First-principles data

Q: What does HSE06 + Boltzmann transport with a constant mean free path give for Rh2YSi2 (I4/mmm) (relaxed using the r2SCAN functional) (remark: the same calculation in r2SCAN missed its lab check)?
A: The single-band carrier concentration at 295 K from the absolute value of the mean RH is 1.80 ×10²² cm⁻³ and the Hall mobility at 295 K normalized to a 1 nm mean free path is 2.11 cm²/Vs.